* the reactant complex of the gas-phase protolysis HfI4 + CH3SH → Hf(CH3S)I3 + HI, singlet: ωB97X-D3(BJ) r(H–I) for the bond made in the reaction 3.41 Å, Mayer bond order of the H–I bond formed in the reaction 0.00